First-principles data

a vacant Al site near the interface of Si3N4 on both polar faces of Al0.25Ga0.75N (3.2 Å into the Al0.25Ga0.75N from interface 1, the metal face, (0001), of Al0.25Ga0.75N against Si3N4, site bonded to 4 N) was studied in DFT-r2SCAN (remark: one site in one model; a nearby site is lower; a lower state of another sort isn't counted; the defect moves or rebonds away from this site; the same calculation in HSE06 missed its lab check), where its ε(-2/-3) − E_VBM, Al0.25Ga0.75N equals 1.78 eV.